Simulation summary

1T-TiTe2 (P-3m1), at 600 K / r²SCAN+rVV10 (remark: metallic, and in good metals electrons carry most of the heat; by r2SCAN, their part is 8.3 W/(m K) at 300 K; the lattice part leaves out scattering by electrons, so may be too high) / lattice thermal conductivity: 4.0 W/(m K) / isotopically pure lattice thermal conductivity: 4.0 W/(m K) / lattice thermal conductivity in 100 nm grains: 3.1 W/(m K) / lattice thermal diffusivity: 2.7 mm²/s / isochoric heat capacity: 1.50 MJ/(m³ K) / heat capacity weighted anharmonic linewidth percent of frequency: 3.9
Ag3GeP7 (P21/m), at 300 K / r²SCAN / lattice thermal conductivity (a): 2.4 W/(m K) / lattice thermal conductivity (b): 2.3 W/(m K) / lattice thermal conductivity (c): 2.0 W/(m K)
Mg2CaAsP (P3m1, trigonal), at 600 K / r²SCAN / lattice thermal conductivity (a): 3.1 W/(m K) / lattice thermal conductivity (b): 3.1 W/(m K) / lattice thermal conductivity (c): 2.2 W/(m K)
GeTe2 (I-42d, tetragonal), at 600 K / r²SCAN+rVV10 / lattice thermal conductivity (a): 0.52 W/(m K) / lattice thermal conductivity (b): 0.52 W/(m K) / lattice thermal conductivity (c): 0.86 W/(m K)
ZnMnTi(PO4)3 (Cc), at 300 K / r²SCAN+U / lattice thermal conductivity: 1.2 W/(m K) / isotopically pure lattice thermal conductivity: 1.2 W/(m K) / lattice thermal conductivity in 100 nm grains: 1.2 W/(m K) / lattice thermal diffusivity: 0.53 mm²/s / isochoric heat capacity: 2.27 MJ/(m³ K) / heat capacity weighted anharmonic linewidth percent of frequency: 7.1
CuAu-I ordered In0.5Ga0.5As, at 600 K / r²SCAN+rVV10 / lattice thermal conductivity (a): 9.4 W/(m K) / lattice thermal conductivity (b): 9.4 W/(m K) / lattice thermal conductivity (c): 8.3 W/(m K)
LiMgAlH6 (P321), at 600 K / r²SCAN / lattice thermal conductivity (a): 4.6 W/(m K) / lattice thermal conductivity (b): 4.6 W/(m K) / lattice thermal conductivity (c): 5.3 W/(m K)
HfNb3O6 (R-3), at 300 K / r²SCAN / lattice thermal conductivity (a): 13 W/(m K) / lattice thermal conductivity (b): 13 W/(m K) / lattice thermal conductivity (c): 15 W/(m K)
VTaHfO6 (P4_2nm, tetragonal), at 600 K / r²SCAN+U / lattice thermal conductivity (a): 4.6 W/(m K) / lattice thermal conductivity (b): 4.6 W/(m K) / lattice thermal conductivity (c): 4.1 W/(m K)
CaTa4O11 (P6322), at 300 K / r²SCAN / lattice thermal conductivity (a): 2.1 W/(m K) / lattice thermal conductivity (b): 2.1 W/(m K) / lattice thermal conductivity (c): 3.4 W/(m K)
VSrTeO6 (P312, trigonal), at 300 K / r²SCAN / lattice thermal conductivity: 3.2 W/(m K) / isotopically pure lattice thermal conductivity: 3.3 W/(m K) / lattice thermal conductivity in 100 nm grains: 2.6 W/(m K) / lattice thermal diffusivity: 1.4 mm²/s / isochoric heat capacity: 2.26 MJ/(m³ K) / heat capacity weighted anharmonic linewidth percent of frequency: 3.7
ZnMgGeO4 (P4_122, tetragonal), at 600 K / r²SCAN / lattice thermal conductivity: 6.0 W/(m K) / isotopically pure lattice thermal conductivity: 6.0 W/(m K) / lattice thermal conductivity in 100 nm grains: 3.7 W/(m K) / lattice thermal diffusivity: 1.6 mm²/s / isochoric heat capacity: 3.74 MJ/(m³ K) / heat capacity weighted anharmonic linewidth percent of frequency: 3.7
VTaCu6S8 (P-4m2, tetragonal), at 300 K / r²SCAN / lattice thermal conductivity: 5.5 W/(m K) / isotopically pure lattice thermal conductivity: 5.5 W/(m K) / lattice thermal conductivity in 100 nm grains: 2.5 W/(m K) / lattice thermal diffusivity: 3.0 mm²/s / isochoric heat capacity: 1.84 MJ/(m³ K) / heat capacity weighted anharmonic linewidth percent of frequency: 2.2
YbO2H2Cl (P2_1/m, monoclinic), at 300 K / r²SCAN+rVV10 / lattice thermal conductivity (a): 4.7 W/(m K) / lattice thermal conductivity (b): 7.6 W/(m K) / lattice thermal conductivity (c): 3.1 W/(m K)
Pt2AgSe3 (P-3m1, trigonal), at 600 K / r²SCAN / lattice thermal conductivity (a): 1.3 W/(m K) / lattice thermal conductivity (b): 1.3 W/(m K) / lattice thermal conductivity (c): 0.35 W/(m K)
Gd2OSe2 (Pnma), at 300 K / r²SCAN / lattice thermal conductivity (a): 1.3 W/(m K) / lattice thermal conductivity (b): 4.9 W/(m K) / lattice thermal conductivity (c): 2.4 W/(m K)
SrCuSe2O6 (C2/c, monoclinic), at 300 K / r²SCAN / lattice thermal conductivity: 2.8 W/(m K) / isotopically pure lattice thermal conductivity: 2.8 W/(m K) / lattice thermal conductivity in 100 nm grains: 2.2 W/(m K) / lattice thermal diffusivity: 1.3 mm²/s / isochoric heat capacity: 2.09 MJ/(m³ K) / heat capacity weighted anharmonic linewidth percent of frequency: 2.4
ZnNdPO (R-3m, rhombohedral), at 300 K / r²SCAN / lattice thermal conductivity: 9.6 W/(m K) / isotopically pure lattice thermal conductivity: 9.9 W/(m K) / lattice thermal conductivity in 100 nm grains: 5.1 W/(m K) / lattice thermal diffusivity: 4.6 mm²/s / isochoric heat capacity: 2.06 MJ/(m³ K) / heat capacity weighted anharmonic linewidth percent of frequency: 1.8
Ba2CuHgO4 (P4/mmm), at 300 K / r²SCAN / lattice thermal conductivity: 3.7 W/(m K) / isotopically pure lattice thermal conductivity: 3.7 W/(m K) / lattice thermal conductivity in 100 nm grains: 2.5 W/(m K) / lattice thermal diffusivity: 1.9 mm²/s / isochoric heat capacity: 1.99 MJ/(m³ K) / heat capacity weighted anharmonic linewidth percent of frequency: 3.5
ZnSiAs2 (R3m, rhombohedral), at 300 K / r²SCAN (remark: metallic, and in good metals electrons carry most of the heat; the lattice part leaves out scattering by electrons, so may be too high) / lattice thermal conductivity: 17 W/(m K) / isotopically pure lattice thermal conductivity: 18 W/(m K) / lattice thermal conductivity in 100 nm grains: 7.9 W/(m K) / lattice thermal diffusivity: 10 mm²/s / isochoric heat capacity: 1.73 MJ/(m³ K) / heat capacity weighted anharmonic linewidth percent of frequency: 1.1 [experiment: ZnSiAs2 (I-42d): thermal conductivity = 14 W/(m K) (298 K)]
Au2CaF8 (I422, tetragonal), at 600 K / r²SCAN / lattice thermal conductivity (a): 1.1 W/(m K) / lattice thermal conductivity (b): 1.1 W/(m K) / lattice thermal conductivity (c): 1.6 W/(m K)
ZnMg2O3 (Cc, monoclinic), at 600 K / r²SCAN / lattice thermal conductivity: 12 W/(m K) / isotopically pure lattice thermal conductivity: 13 W/(m K) / lattice thermal conductivity in 100 nm grains: 8.3 W/(m K) / lattice thermal diffusivity: 3.9 mm²/s / isochoric heat capacity: 3.24 MJ/(m³ K) / heat capacity weighted anharmonic linewidth percent of frequency: 1.7
V2Se9 (C2/c, monoclinic), at 300 K / r²SCAN+rVV10 / lattice thermal conductivity (a): 2.1 W/(m K) / lattice thermal conductivity (b): 0.42 W/(m K) / lattice thermal conductivity (c): 1.6 W/(m K)
ordered Mg0.25Zn0.75O (Pmn2_1, orthorhombic), at 300 K / r²SCAN / lattice thermal conductivity: 28 W/(m K) / isotopically pure lattice thermal conductivity: 30 W/(m K) / lattice thermal conductivity in 100 nm grains: 12 W/(m K) / lattice thermal diffusivity: 10 mm²/s / isochoric heat capacity: 2.74 MJ/(m³ K) / heat capacity weighted anharmonic linewidth percent of frequency: 1.0